Si2CGe (space group R3m), V_C^× defect, cell size N_atoms = 28 by DFT-PBE → DOS within ~0.4 eV of EF 0.180 states/eV per atom